Calculations on a N atom occupying an O lattice site in bixbyite indium(III) oxide [Ia-3] (charge 0, C1 symmetry, local vibrational mode: the only one, mainly a stretch of In-N) with PBEsol at r2SCAN's lattice (remark: its lab check passed, but had no case like this; may lie within the host's longitudinal optical band) yield a harm. freq. of 621 cm-1.
Calculations on the band of the rock of CH3 bonded to C (mixed with the rock of CH2 bonded to C and N; the 4th highest in wavenumber of 4 such; one mode per cell) at the reacting site after the step Hf(NEtMe)4 → Hf(NEtMe)3* + NEtMe* on clean β-Si3N4(0001) slab (supercell cross-section 1.5 nm²) with r2SCAN+rVV10 (remark: such values missed their lab check in r2SCAN+rVV10; the product may have lower forms) yield a harm. freq. of 794 cm-1 and a harmonic freq. (deuterated, H → D) of 586 cm-1.
With r2SCAN+rVV10, we obtain for a gain peak (mostly the bend of OH bonded to Si) in the infrared difference spectrum (after less before, reacting groups only, field normal to the surface, 20 cm-1 line width) of the step O-H* + SiMe3(NMe2) → O-SiMe2(NMe2)* + CH4 on SiO2 (amorphous, surface OH: 4.1 nm⁻²) (supercell cross-section 1.5 nm²) (remark: such values missed their lab check in r2SCAN+rVV10; one small patch, and a learned potential made the glass; noisy force constants; the product may have lower forms) a harm. freq. of 1069 cm-1.
Calculations on substitutional O in Ge (germanium) (at the measured lattice, charge 0, C2v symmetry, local vibrational mode: the highest of 2, an asymmetric Ge-O-Ge stretch) with DFT-HSE06 yield an ω_harm (64-site cell, 1 k-point) of 617 cm-1.
Calculations on the band of the Si-H stretch of SiH3 bonded to Si (one mode per cell) at the reacting site after the step SiH4(g) → SiH3* + H* (at the two atoms of one dimer (bare Si and bare Si)) on clean Si0.75Ge0.25(001)-2×1 (supercell cross-section 2.4 nm²) with DFT-PBEsol (remark: the product may have lower forms) yield a harm. freq. of 2142 cm-1.
Calculations on the band of the O-H stretch of OH bonded to two Hf (one mode per cell) at the reacting site after the step OH* + EtSH → SEt* + H2O on (-111) facet of monoclinic HfO2 hydroxylated to 2.3 terminal and 2.3 bridging OH sites per nm² (supercell cross-section 1.3 nm²) with DFT-PBEsol (remark: such values missed their lab check in r2SCAN+rVV10; the product may have lower forms) yield a harm. freq. of 3678 cm-1.
With r2SCAN+rVV10, we obtain for a gain peak (mostly the antisymmetric C-H stretch of CH3 bonded to N; the higher in wavenumber of 2 such) in the infrared difference spectrum (after less before, reacting groups only, field normal to the surface, 20 cm-1 line width) of the step SiMe3(NMe2) → SiMe3* + NMe2* on bare AlN(10-10) (0.9 nm² cell) (remark: the product may have lower forms) a harm. freq. of 2978 cm-1.
Calculations on the band of the Si-Si stretch of SiH2 bonded to two Si (mixed with the motion of the slab's own bonds; the higher in wavenumber of 2 such; one mode per cell) at the reacting site before the step SiH2* → Si* + H2(g) (bridging the two atoms of one dimer (Si and Si)) on 2×1 Si(001) surface (clean except at the reaction site) (supercell cross-section 2.4 nm²) with r2SCAN+rVV10 yield a harm. freq. of 516 cm-1 and a harmonic freq. (deuterated, H → D) of 505 cm-1.
With HSE06 at r2SCAN's lattice, we obtain for H at an interstitial site neighboring a vanadium atom occupying a Si lattice site in 4H-silicon carbide (4H polytype, charge 0, Cs symmetry, local vibrational mode: the highest of 3, mainly a stretch of C-H) (remark: rough, as the stretch pulls hard on its neighbours) a harm. freq. of 2868 cm-1.
With HSE06 at r2SCAN's lattice, we obtain for the Y vacancy neighboring an Al atom occupying an Y lattice site in cubic yttria [Ia-3] (charge -3, C1 symmetry, local vibrational mode: the 2nd highest of 2 found about its light atoms, mostly of atoms other than the defect's Al) (remark: its lab check passed, but had no case like this) a harm. freq. of 702 cm-1.
Calculations on gaseous AlH2I (name: dihydridoiodoaluminium) with ωB97X-D3(BJ) yield a harmonic frequency ω_1 (of 6 modes, lowest first) of 374 cm-1, a harmonic frequency ω_2 (of 6 modes, lowest first) of 478 cm-1, a harmonic frequency ω_3 (of 6 modes, lowest first) of 591 cm-1, a harmonic frequency ω_4 (of 6 modes, lowest first) of 781 cm-1, a harmonic frequency ω_5 (of 6 modes, lowest first) of 1980 cm-1 and a harmonic frequency ω_6 (of 6 modes, lowest first) of 1994 cm-1.
Calculations on H at an interstitial site neighboring a C atom occupying an O lattice site in β-gallium(III) oxide [C2/m] (charge +1, at a 3-fold site of O, C1 symmetry, local vibrational mode: the 3rd highest of 4, a bend or wag of H across its bond to O) with PBEsol at r2SCAN's lattice yield an ω_harm (80-site cell, 1 k-point) of 1329 cm-1.
Calculations on gaseous SiHF⁻ (doublet, anion of: fluorosilylene) with ωB97X-D3(BJ) yield a harmonic frequency ω_1 (of 3 modes, lowest first) of 662 cm-1, a harmonic frequency ω_2 (of 3 modes, lowest first) of 809 cm-1 and a harmonic frequency ω_3 (of 3 modes, lowest first) of 1831 cm-1.
Calculations on H at an interstitial site neighboring the O vacancy in zircon (ZrSiO4) (charge -1, C1 symmetry, local vibrational mode: the 2nd highest of 2) with PBEsol at r2SCAN's lattice (remark: may lie within the host's longitudinal optical band) yield a harm. freq. of 1080 cm-1.
With r2SCAN+rVV10, we obtain for the band of the up-and-down vibration of H bonded to three Ru (one mode per cell) at the reacting site before the step Br* + H* → HBr (earlier: HBr dissociates at a bond to H) on clean Ru(0001) (supercell cross-section 1.0 nm²) (remark: such values missed their lab check in r2SCAN+rVV10) a harm. freq. of 1138 cm-1 and a harmonic freq. (deuterated, H → D) of 805 cm-1.
Calculations on gaseous ZnCl2⁻ (doublet, anion of: zinc dichloride) with ωB97X-D3(BJ) yield a harmonic frequency ω_1 (of 3 modes, lowest first) of 97 cm-1, a harmonic frequency ω_2 (of 3 modes, lowest first) of 277 cm-1 and a harmonic frequency ω_3 (of 3 modes, lowest first) of 303 cm-1.